Q: What does HSE06-D3//r2SCAN+rVV10 give for CoCp(CO)2 adsorbed on bare In0.5Ga0.5As(110) (coverage 0.69 per nm², intact) (remark: the same calculation in r2SCAN+rVV10 missed its lab check; the alloy is an ordered stand-in)?
A: The binding energy to the surface (negative if bound) is -1.03 eV.

Q: What does G0W0@ωB97X-D3(BJ)//ωB97X-D3(BJ) give for gaseous CdF (name: cadmium monofluoride) (remark: not checked against measurements)?
A: The ionisation energy of occupied level 7, counted from the highest, degenerate levels grouped is 33.0 eV.

Q: What does r2SCAN+rVV10 with PBEsol's Born charges and ε∞ give for the anatase polymorph of TiO<sub>2</sub> with 1 Be and 1 W incorporated substitutionally at Ti sites for every 16 formula units (most stable of the configurations tested, unstressed P1 structure, axes as in ideal anatase with a ≤ b, single-domain constant-strain values at 0 K) (remark: this method missed its lab check; the cell is polar, so this may be a frozen ferroelectric's response)?
A: The effective k value along b over ±1 MV/cm is 54.3, the induced polarization along b at 1 MV/cm (stiffer sense) is 4.66 μC/cm², the charged energy density for a b-axis field of 1 MV/cm with the dielectrically stiffer polarity is 2.31 J/cm³, the induced polarisation along the b axis at 1 MV/cm (softer polarity) is 4.77 μC/cm² and the charged energy density for a b-axis field of 1 MV/cm with the dielectrically softer polarity is 2.38 J/cm³.

Task: estimate the rev-vdW-DF2 result for SiH<sub>3</sub>SiH<sub>2</sub>SiH<sub>2</sub>* on Si-terminated C54-TiSi<sub>2</sub>(111) with 1.7 preadsorbed C<sub>6</sub>H<sub>6</sub>* per nm² (cell cross-section 1.82 nm^2) (remark: this method missed its lab check on clean surfaces; an adsorbed state may be short-lived; the clean surface's cell may differ in width).
Answer: adsorption energy penalty vs. the clean surface (positive = weaker binding) -0.19 eV

Task: estimate the PBEsol result for wurtzite AlN with 16.7% Zn and 16.7% Hf on the cation sublattice ((0001)-oriented film at -3% epitaxial strain, biaxial, one Al<sub>32</sub>Zn<sub>8</sub>Hf<sub>8</sub>N<sub>48</sub> special quasirandom structure, uniform switching through the hexagonal layered (h-BN-type) phase) (remark: the same calculation in r2SCAN+rVV10 missed its lab check; real films switch at far lower fields).
Answer: theoretical intrinsic coercivity from the steepest slope of the polarization-reversal path, forward 41.3 MV/cm and intrinsic switching field from the maximum slope of the energy path, backward 41.2 MV/cm

Task: estimate the harmonic transition-state theory on optB88-vdW//rev-vdW-DF2 result for the reaction CCHCHCHCHC* → CCHCHCHCC* + H* on Ir(111) precovered with 3.9 N per nm² (1.03 nm² cell) (remark: the same calculation in rev-vdW-DF2 missed its lab check on clean surfaces' barriers).
Answer: log10 of the backward rate constant in site⁻¹ s⁻¹ at 300 °C and unit coverages 3.1

Q: What does PBEsol give for polar orthorhombic ZrO<sub>2</sub> (No. 29) with 3.12% of the anions replaced by N and 1.56% of the O sites vacant to balance charge (lattice-matched to the (001) plane of the polar phase at 0% biaxial strain, in its own lowest-energy orientation, Zr<sub>32</sub>O<sub>61</sub>N<sub>2</sub> supercell) (remark: not checked against measurements)?
A: The shortest pseudocubic lattice parameter is 5.054 Å, the middle pseudocubic lattice parameter is 5.089 Å and the longest pseudocubic lattice constant is 5.252 Å.

Task: estimate the PBEsol ΔSCF on r2SCAN+rVV10 geometries result for an Al atom (in C4H10AlO; bonded to O and C, and to 2 O of the surface) of the adsorbed product of the step O-H* + AlMe2(OiPr) → O-AlMe(OiPr)* + CH4 on hydroxylated hexagonal La2O3(0001), with 10.0 OH per nm² (coverage 0.83 per nm²) (remark: its lab check passed, but had no case like this; one of several forms of this termination; the surface is metastable, as it has a lower form; its calibration, in a metal, may not carry over; the product may have lower forms; a little less sure, as it converged slowly).
Answer: BE(Al 2p3/2) relative to E<sub>vac</sub> of the surface prior to adsorption (single-line experimental calibration) 76.67 eV

Task: estimate the PBEsol ΔSCF on r2SCAN geometries result for Bi on Hf's site in HfSiO4 (I41/amd) (charge -1, atom: O with 1 Si at 1.60 Å, 1 Hf at 2.15 Å and 1 Bi at 2.28 Å, 2.3 Å from the defect) (remark: such values missed their lab check).
Answer: E<sub>B</sub>(O 1s) − E<sub>B</sub>(O 1s, perfect crystal) -0.72 eV

Task: estimate the DD-r2SCAN + one-dimensional multiphonon theory with HSE06 coupling result for an yttrium atom occupying an aluminum lattice site adjacent to an oxygen vacancy in alpha-Al<sub>2</sub>O<sub>3</sub> (total magnetic moment 1 μB for q = -1 and 0 μB for q = -2) (remark: the spin is unsure; a lower electronic state was found; such values missed their lab check badly, and real capture can be far faster).
Answer: σ<sub>n</sub>(T = 300 K) for direct multiphonon capture of an electron at a defect of charge -1 2.1e-18 cm²

Task: estimate the HSE06 result for a barium atom occupying a gallium lattice site in GaAlSb<sub>2</sub> (P-4m2) (atomically ordered alloy) (remark: spin-orbit coupling matters here, and is left out; may be too deep; not checked against measurements).
Answer: charge-state transition level (1-/0) referenced to the VBM 0.34 eV and charge-state transition level (1-/0) under the CBM 0.75 eV

Q: What does harmonic transition-state theory on rev-vdW-DF2 give for the reaction Al(Me-amd)(C2H5)* → Al(C2H5)* + Me-amd* on Al/Cu-terminated θ-CuAl2(101) (Me-amd: N,N'-dimethylacetamidinate) (remark: this method missed its lab check on barriers; DFT didn't follow the whole path)?
A: The log10 k<sub>fwd</sub> (s⁻¹) at 200 °C is 5.2, the log10 k<sub>fwd</sub> (s⁻¹) at 300 °C is 6.5, the log10 k<sub>fwd</sub> (s⁻¹) at 400 °C is 7.4 and the log10 of the backward rate constant in site⁻¹ s⁻¹ at 300 °C and unit coverages is 9.2.